Task: estimate the PBE0-D3(BJ)//ωB97X-D3(BJ) result for the gas-phase dissociative electron attachment e⁻ + GaCl2(NHtBu) → GaCl(NHtBu)⁻ + Cl (remark: not checked against measurements).
Answer: thermodynamic threshold energy at 0 K 2.06 eV

Q: What does HSE06 hybrid DFT give for the C(Si)–Hᵢ pair in 3C-carborundum (minimum-energy configuration at every charge state) (remark: not checked against measurements)?
A: The E(+/0) - E_VBM is 1.47 eV, the pressure dependence of the (+1/0) level above EV, d(ET − EV)/dP is 3 meV/GPa and the ∂(E_CBM − ε(+1/0))/∂P is -6 meV/GPa.